Relaxed structures from a DFT study of interstitial F at the Σ11 (113)[1-10] symmetric tilt grain boundary in fluorite NiSi2

They can include metastable forms and reference structures, such as a clean host or a free molecule. Learned potentials proposed many of the starting structures, and made any amorphous part.

A periodic cell (1 F, 42 Ni and 84 Si atoms), relaxed in r2SCAN with the first 21 atoms held:
127
Lattice="5.7128 -6.3158 0 5.7128 6.3158 0 0 0 23.3645" pbc="T T T"
Si 3.197 -3.366 0
Si 7.006 -3.366 0
Si 5.135 -1.866 0
Si 8.944 -1.866 0
Ni 1.745 0.496 0
Ni 5.553 0.496 0
Ni 9.362 0.496 0
Si 5.102 2.95 0
Si 7.039 4.45 0
Si 3.672 -0.09 1.33
Si 7.48 -0.09 1.33
Si 11.289 -0.09 1.33
Ni 3.865 -2.356 1.942
Ni 7.674 -2.356 1.942
Ni 5.769 3.96 1.942
Ni 3.865 -2.356 21.422
Ni 7.674 -2.356 21.422
Ni 5.769 3.96 21.422
Si 3.672 -0.09 22.034
Si 7.48 -0.09 22.034
Si 11.289 -0.09 22.034
Si 1.861 1.621 2.088
Si 5.672 1.622 2.091
Si 9.48 1.623 2.089
Si 5.741 -2.886 3.053
Si 3.838 3.434 3.061
Si 7.646 3.437 3.068
Ni 5.689 -5.237 3.346
Ni 3.785 1.078 3.349
Ni 7.6 1.085 3.356
Si 3.804 -1.192 3.865
Si 7.616 -1.185 3.856
Si 5.714 5.125 3.865
Si 1.887 0.523 4.565
Si 5.698 0.529 4.566
Si 9.51 0.533 4.576
Ni 5.714 -1.728 5.131
Ni 9.526 -1.72 5.141
Ni 1.907 -1.725 5.157
Si 5.695 -4.04 5.344
Si 3.795 2.281 5.346
Si 7.611 2.284 5.36
Si 3.821 -2.3 6.338
Si 7.619 -2.292 6.296
Si 5.71 4.025 6.341
Ni 1.887 1.698 6.537
Ni 5.701 1.716 6.536
Ni 9.517 1.714 6.557
Si 1.918 -0.558 7.13
Si 5.72 -0.541 7.094
Si 9.518 -0.543 7.112
Si 5.696 -5.138 7.822
Si 3.816 1.152 7.786
Si 7.604 1.174 7.804
Ni 3.851 -1.12 8.35
Ni 7.615 -1.101 8.32
Ni 5.708 5.243 8.341
Si 7.558 -3.428 8.544
Si 5.67 2.884 8.631
Si 3.824 -3.469 8.662
Si 1.921 -1.679 9.561
Si 5.755 -1.621 9.624
Si 9.511 -1.637 9.614
Ni 7.569 2.341 9.716
Ni 3.699 2.363 9.666
Ni 5.757 -4.019 9.829
Si 3.934 0.093 10.348
Si 7.696 0.116 10.309
Si 5.721 6.279 10.4
Si 1.993 1.55 10.917
Ni 2.018 -0.591 11.649
Si 4.394 -4.41 11.723
Si 6.408 -2.766 11.729
Si 8.791 -2.803 11.746
Ni 5.776 -0.36 11.69
Ni 9.511 -0.394 11.702
Si 6.41 1.837 11.677
F 5.436 3.171 11.666
Si 8.28 3.383 11.677
Si 0.083 0.075 13.007
Si 3.831 0.198 13.011
Si 7.688 0.129 13.071
Ni 5.685 -3.919 13.591
Ni 7.545 2.378 13.645
Ni 3.748 2.442 13.698
Si 1.925 -1.615 13.778
Si 9.547 -1.573 13.803
Si 5.697 -1.544 13.782
Si 3.787 -3.415 14.731
Si 7.566 -3.398 14.768
Si 5.672 2.933 14.764
Ni 3.808 -1.062 15.042
Ni 5.73 5.29 15.047
Ni 7.608 -1.056 15.056
Si 5.703 -5.085 15.543
Si 3.795 1.211 15.56
Si 7.598 1.213 15.564
Si 1.911 -0.505 16.262
Si 5.704 -0.508 16.27
Si 9.52 -0.504 16.259
Ni 1.883 1.743 16.838
Ni 5.697 1.745 16.839
Ni 9.505 1.744 16.823
Si 3.809 -2.266 17.036
Si 5.714 4.058 17.035
Si 7.61 -2.265 17.052
Si 5.691 -4.008 18.017
Si 3.789 2.307 18.02
Si 7.604 2.305 18.018
Ni 1.904 -1.703 18.227
Ni 5.707 -1.698 18.235
Ni 9.523 -1.696 18.224
Si 1.886 0.546 18.797
Si 5.694 0.552 18.803
Si 9.505 0.553 18.794
Si 3.802 -1.174 19.506
Si 7.612 -1.174 19.506
Si 5.707 5.142 19.505
Ni 5.687 -5.222 20.018
Ni 3.781 1.093 20.022
Ni 7.595 1.094 20.02
Si 5.74 -2.872 20.307
Si 3.837 3.447 20.3
Si 7.647 3.445 20.303
Si 1.858 1.626 21.278
Si 5.669 1.627 21.276
Si 9.477 1.627 21.277

A periodic cell (42 Ni and 84 Si atoms), relaxed in r2SCAN with the first 21 atoms held:
126
Lattice="5.7128 -6.3158 0 5.7128 6.3158 0 0 0 23.3645" pbc="T T T"
Si 3.197 -3.366 0
Si 7.006 -3.366 0
Si 5.135 -1.866 0
Si 8.944 -1.866 0
Ni 1.745 0.496 0
Ni 5.553 0.496 0
Ni 9.362 0.496 0
Si 5.102 2.95 0
Si 7.039 4.45 0
Si 3.672 -0.09 1.33
Si 7.48 -0.09 1.33
Si 11.289 -0.09 1.33
Ni 3.865 -2.356 1.942
Ni 7.674 -2.356 1.942
Ni 5.769 3.96 1.942
Ni 3.865 -2.356 21.422
Ni 7.674 -2.356 21.422
Ni 5.769 3.96 21.422
Si 3.672 -0.09 22.034
Si 7.48 -0.09 22.034
Si 11.289 -0.09 22.034
Si 1.85 1.621 2.091
Si 5.662 1.621 2.092
Si 9.472 1.622 2.09
Si 5.738 -2.885 3.06
Si 3.834 3.433 3.06
Si 7.642 3.436 3.07
Ni 5.676 -5.232 3.357
Ni 3.771 1.078 3.35
Ni 7.588 1.083 3.354
Si 3.792 -1.194 3.869
Si 7.601 -1.188 3.859
Si 5.699 5.128 3.863
Si 1.873 0.526 4.574
Si 5.684 0.524 4.566
Si 9.491 0.536 4.586
Ni 5.7 -1.732 5.141
Ni 9.51 -1.721 5.136
Ni 1.891 -1.722 5.155
Si 3.766 2.279 5.349
Si 5.669 -4.041 5.361
Si 7.582 2.284 5.361
Si 3.797 -2.299 6.347
Si 7.607 -2.296 6.308
Si 5.69 4.026 6.332
Ni 5.669 1.708 6.529
Ni 1.864 1.698 6.555
Ni 9.475 1.72 6.574
Si 1.891 -0.558 7.131
Si 5.697 -0.552 7.11
Si 9.488 -0.541 7.109
Si 5.658 -5.128 7.83
Si 3.793 1.148 7.8
Si 7.556 1.163 7.825
Ni 7.603 -1.116 8.332
Ni 5.678 5.253 8.335
Ni 3.817 -1.126 8.357
Si 7.544 -3.443 8.573
Si 5.616 2.904 8.603
Si 3.754 -3.47 8.687
Si 1.879 -1.667 9.568
Si 5.74 -1.633 9.633
Si 9.494 -1.613 9.62
Ni 3.72 2.353 9.708
Ni 7.457 2.361 9.71
Ni 5.69 -4.001 9.838
Si 7.628 0.159 10.348
Si 3.911 0.044 10.361
Si 11.389 -0.012 10.391
Si 1.941 1.558 10.898
Si 6.445 -2.812 11.742
Ni 1.957 -0.585 11.656
Ni 5.784 -0.444 11.705
Ni 9.501 -0.392 11.706
Si 7.967 3.302 11.69
Si 3.205 3.488 11.702
Si 4.258 -4.375 11.762
Si 5.88 1.852 12.15
Si 5.773 -6.222 13.01
Si 3.832 0.105 12.981
Si 7.66 0.159 13.041
Ni 3.971 2.4 13.534
Ni 5.694 -3.923 13.587
Ni 7.558 2.38 13.722
Si 1.927 -1.61 13.788
Si 5.714 -1.579 13.792
Si 9.575 -1.572 13.776
Si 3.821 -3.409 14.742
Si 7.67 -3.434 14.662
Si 5.716 2.952 14.809
Ni 7.647 -1.088 15.027
Ni 3.819 -1.047 15.034
Ni 5.737 5.281 15.052
Si 5.73 -5.088 15.536
Si 3.84 1.223 15.502
Si 7.634 1.175 15.592
Si 1.929 -0.505 16.259
Si 5.734 -0.524 16.256
Si 9.537 -0.512 16.263
Ni 1.933 1.75 16.784
Ni 5.715 1.734 16.835
Ni 9.535 1.741 16.828
Si 3.825 -2.264 17.032
Si 7.638 -2.276 17.026
Si 5.729 4.059 17.057
Si 5.734 -4.013 17.998
Si 3.81 2.302 18.016
Si 7.625 2.302 18.021
Ni 1.921 -1.702 18.226
Ni 5.729 -1.707 18.221
Ni 9.536 -1.701 18.227
Si 5.708 0.544 18.801
Si 9.522 0.549 18.797
Si 1.91 0.554 18.772
Si 3.82 -1.178 19.503
Si 7.624 -1.179 19.502
Si 5.722 5.143 19.509
Ni 5.713 -5.221 20.003
Ni 3.793 1.09 20.018
Ni 7.607 1.091 20.019
Si 5.747 -2.871 20.299
Si 3.839 3.444 20.303
Si 7.649 3.446 20.303
Si 1.87 1.627 21.277
Si 5.678 1.628 21.276
Si 9.492 1.627 21.272

A slab (1 F, 42 Ni and 84 Si atoms), relaxed in r2SCAN with the first 21 atoms held:
127
Lattice="5.7128 -6.3158 0 5.7128 6.3158 0 0 0 35.05" pbc="T T F"
Ni 3.911 -2.376 16.39
Ni 7.72 -2.376 16.39
Ni 5.816 3.94 16.39
Si 3.719 -0.104 16.989
Si 7.528 -0.104 16.989
Si 5.624 6.212 16.989
Si 3.239 -3.394 18.323
Si 7.047 -3.394 18.323
Si 5.179 -1.893 18.329
Si 8.988 -1.893 18.329
Ni 1.791 0.472 18.328
Ni 5.599 0.472 18.328
Ni 9.408 0.472 18.328
Si 5.143 2.922 18.323
Si 7.084 4.423 18.329
Si 3.718 -0.099 19.673
Si 7.527 -0.099 19.673
Si 5.623 6.217 19.673
Ni 3.9 -2.373 20.252
Ni 7.709 -2.373 20.252
Ni 5.804 3.943 20.252
F 3.932 3.204 5.066
Si 5.744 -2.845 6.473
Si 7.578 3.454 6.535
Si 3.332 3.644 6.492
Ni 1.875 -0.536 6.922
Ni 5.782 -0.529 6.912
Ni 9.413 -0.457 6.954
Si 1.825 1.786 7.14
Si 9.484 1.882 7.121
Si 5.832 1.803 7.198
Si 3.832 0.046 7.879
Si 11.386 0.042 7.944
Si 7.589 0.142 8.04
Ni 3.851 2.376 8.414
Ni 5.72 -3.979 8.565
Ni 7.654 2.37 8.671
Si 1.93 -1.664 8.842
Si 5.748 -1.686 8.816
Si 9.586 -1.65 8.845
Si 3.851 -3.396 9.721
Si 7.661 -3.426 9.652
Si 5.708 2.916 9.682
Ni 3.855 -1.071 10.02
Ni 7.66 -1.115 10.042
Ni 5.741 5.221 10.065
Si 3.84 1.193 10.418
Si 5.73 -5.147 10.495
Si 7.655 1.157 10.545
Si 1.948 -0.551 11.229
Si 5.747 -0.551 11.231
Si 9.553 -0.549 11.256
Ni 1.944 1.727 11.705
Ni 5.718 1.727 11.727
Ni 9.557 1.728 11.771
Si 3.852 -2.275 12.029
Si 7.664 -2.294 12.035
Si 5.75 4.027 12.046
Si 5.756 -4.032 12.952
Si 3.83 2.284 12.954
Si 7.635 2.288 12.956
Ni 1.948 -1.723 13.21
Ni 5.758 -1.725 13.207
Ni 9.56 -1.726 13.225
Si 1.939 0.537 13.717
Si 5.733 0.535 13.727
Si 9.553 0.533 13.75
Si 3.848 -1.198 14.48
Si 7.653 -1.196 14.484
Si 5.753 5.12 14.482
Ni 5.747 -5.237 14.955
Ni 3.828 1.076 14.956
Ni 7.632 1.08 14.956
Si 5.789 -2.89 15.269
Si 3.882 3.421 15.275
Si 7.691 3.428 15.271
Si 1.908 1.608 16.235
Si 5.711 1.607 16.233
Si 9.524 1.607 16.229
Si 1.896 1.613 20.426
Si 5.704 1.614 20.426
Si 9.513 1.614 20.425
Si 5.775 -2.888 21.382
Si 3.871 3.428 21.382
Si 7.679 3.429 21.382
Ni 5.723 -5.226 21.699
Ni 3.819 1.09 21.699
Ni 7.628 1.09 21.698
Si 3.832 -1.187 22.164
Si 7.641 -1.188 22.164
Si 5.736 5.128 22.164
Si 1.921 0.549 22.939
Si 5.73 0.549 22.939
Si 9.538 0.549 22.939
Ni 1.93 -1.715 23.413
Ni 5.739 -1.715 23.413
Ni 9.547 -1.715 23.413
Si 5.727 -4.015 23.711
Si 3.822 2.301 23.711
Si 7.631 2.3 23.711
Si 3.834 -2.264 24.616
Si 7.643 -2.264 24.616
Si 5.738 4.052 24.616
Ni 1.918 1.76 24.918
Ni 5.727 1.76 24.918
Ni 9.535 1.76 24.918
Si 1.93 -0.529 25.398
Si 5.738 -0.529 25.398
Si 9.547 -0.529 25.398
Si 5.728 -5.103 26.184
Si 3.824 1.213 26.184
Si 7.633 1.213 26.184
Ni 3.834 -1.061 26.527
Ni 7.643 -1.061 26.527
Ni 5.738 5.255 26.528
Si 3.832 -3.352 27.044
Si 7.641 -3.352 27.044
Si 5.737 2.964 27.044
Si 1.925 -1.543 27.977
Si 5.734 -1.543 27.977
Si 9.542 -1.543 27.977
Ni 5.736 -3.906 28.074
Ni 3.832 2.41 28.074
Ni 7.64 2.409 28.074
Si 5.74 -6.202 28.562
Si 3.835 0.114 28.562
Si 7.644 0.114 28.562
